Simulation summary

r2SCAN+U predicts that BaCo3(P2O7)2 in P21/c, monoclinic has a phonon mean free path at 50% cumulative lattice thermal conductivity at 300 K (BTE, r2SCAN+U) of 24.0 nm, a four-phonon contribution to the total scattering rate of heat-carrying phonons at 300 K (BTE, r2SCAN+U) of 11.0 % and a Δκ_lat/κ_lat on full isotopic enrichment of every element (r2SCAN+U, 300 K) of 0.2 %.
r2SCAN meta-GGA predicts that Nb4AlC3 in P63/mmc has a heat of formation of -0.65 eV per atom.
DD-r2SCANH with spin-orbit coupling predicts that La2GaN3 in C2/c, monoclinic has a minimum direct energy gap less the fundamental gap with the dielectric-dependent hybrid DD-r²SCANH of 0.12 eV.
r2SCAN meta-GGA gives TaNi9Sb2 in P4/mmm, tetragonal a shear modulus of 84 GPa and a Young's modulus of 221 GPa.
r2SCAN meta-GGA predicts that LiMgP in P-43m, cubic has a mean atomic volume of 18.2 A^3/atom.
HSE06 hybrid DFT predicts that elpasolite K2NaScF6 in Fm-3m, cubic has a computed minimum direct energy gap of 9.32 eV.
r2SCAN meta-GGA gives Zr3TiN4 in Pm-3m, cubic a root mean square Fermi velocity of 6.33 10⁵ m/s, a plasma frequency along the a axis of 5.95 eV, an ωp,b of 5.95 eV and a c-axis plasma energy ħω_p of 5.95 eV.
In the lab, TlSe (I4/mcm) shows a formation enthalpy of -14.65 kcal/mol, or -0.3176 eV/atom (298 K). r2SCAN+rVV10 gives tetragonal TlSe in I4/mcm, tetragonal a heat of formation of -0.37 eV per atom.
r2SCAN meta-GGA gives YPd2Ga in Pnma, orthorhombic a heat of formation of -0.92 eV per atom.
r2SCAN, with independent particles predicts that La4Rh3Au in Pmm2, orthorhombic has an imaginary refractive index k of the film at 248 nm of 2.36 and a refractive index n of the film at 248 nm of 1.59.
r2SCAN+rVV10 predicts that AgCd2AlSe4 in I-42m, tetragonal has a shear modulus of 16 GPa and a Young's modulus of 43 GPa.
a photodiode's simulation (drift-diffusion, with HSE06's gap and AMSET on r2SCAN's bands) gives HfSnO4 in P2/c, monoclinic (wavelength: 193, thickness: 1200, diameter: 40, bias: 3, gap: HSE06, bands: semilocal) a quantum efficiency at a wavelength of 193 nm of 100 % and a saturation current density J_sat of 2274.3 A/cm².
r2SCAN meta-GGA gives Ca3InN3 in P63/m, hexagonal a lowest optical phonon frequency of 71 cm-1 and a spectral width with ε′ < 0 between 770 and 1250 cm⁻¹ of 0 cm-1.
r2SCAN meta-GGA gives the (120) face of BeGeN2 in Pna21, orthorhombic a surface energy per unit area of 2.09 J m-2.
r2SCAN+rVV10 gives the (110) face of Ag3InGa2Se6 in I-4, tetragonal a surface energy per unit area of 0.47 J m-2.
r2SCAN meta-GGA predicts that NbCuGe in P4/nmm, tetragonal has an energy width of the hyperbolic regime of 0.00 eV, a chroma C* of 2, a L* of 76, a red–green coordinate a* of 2, a b* component in CIE L*a*b* color space of -1 and a smallest principal value of ħω_p of 2.47 eV.
r2SCAN meta-GGA predicts that Zr4C3N in R-3m, rhombohedral has a lowest principal value of ρe-ph at 300 K from the r2SCAN functional of 11.76 μΩ-cm.
r2SCAN meta-GGA gives CoPtAl in Cmcm a volumetric mass density of 11.52 g/cm³, a formation energy ΔEcp relative to the most competing phases of 141 meV per atom, a cohesive energy Ec of 5.25 eV per atom and a DOS(EF) of 0.39 per eV per atom.
r2SCAN meta-GGA gives the (110) face of BaSr2UN4 in Fmm2, orthorhombic a surface energy per unit area of 1.11 J m-2.
r2SCAN+rVV10 gives the (101) surface of CdIn2Se4 in P-42m a surface energy per unit area of 0.59 J m-2.
Boltzmann equation in PBEsol predicts that YCrB4 in Pbam, orthorhombic (temperature: 300) has a phonon ⟨Γ/ω⟩ at 300 K (PBEsol, BTE) of 0.30 % and a κC/(κP + κC) at T = 300 K (PBEsol phonon BTE) of 0.48 %.
r2SCAN meta-GGA predicts that Ca3AlAs3 in Pnma has a mean atomic volume of 24.6 A^3/atom.
r2SCAN+rVV10 predicts that Er2TeSe in R-3m has a shear modulus of 33 GPa and a Young's modulus of 86 GPa.
r2SCAN+rVV10 gives CaAl2Se4 in Cccm, orthorhombic a volumetric mass density of 3.90 g/cm³, a formation energy ΔEcp relative to the most competing phases of 6 meV per atom and a cohesive energy Ec of 4.32 eV per atom.
r2SCAN+DMFT at 600 K with a fixed double counting, paramagnetic, with an assumed rate for phonons gives bcc Fe in Im-3m (double counting: fixed, bands: r2scan, kelvin: 600) a S(600 K) from paramagnetic DMFT of 0.0 μV K⁻¹.
r2SCAN meta-GGA predicts that Ag2CdSiTe2Se2 in C2, monoclinic has a phonon thermal conductivity κph in the direction where it is highest, from the Boltzmann equation with r2SCAN at 300 K of 0.66 W m-1 K-1.
r2SCAN+rVV10 predicts that K4Na2TeO6 in P21/c, monoclinic has a volumetric mass density of 3.61 g/cm³, a formation energy ΔEcp relative to the most competing phases of -27 meV per atom and a cohesive energy Ec of 3.62 eV per atom.
r2SCAN meta-GGA predicts that the (010) face of Ti2CuGe4 in Cmcm, orthorhombic has a surface energy per unit area of 1.27 J m-2.
r2SCANh gives W2O5 in Cmmm, orthorhombic a volumetric mass density of 8.11 g/cm³.
r2SCAN meta-GGA gives the (11-20) face of Y3Rh4Hg in R-3m, rhombohedral a WF of 3.71 eV.
r2SCAN meta-GGA gives Ag2BeSiS4 in I-4, tetragonal a shear modulus of 23 GPa and a Young's modulus of 64 GPa.
r2SCAN+U predicts that MgFeGaO4 in P4122, tetragonal has a volumetric mass density of 4.90 g/cm³ and a formation energy ΔEcp relative to the most competing phases of 9 meV per atom.